cinnabar (HgS)
functional: PBEsol
remark: doubtful
computed band-gap energy: 1.0 eV
expt.: band gap 2.0 eV (red form)

CdBeZn₂Se₂Te₂ [Cmm2, No. 35]
functional: HSE06@PBE
computed band-gap energy: 2.0 eV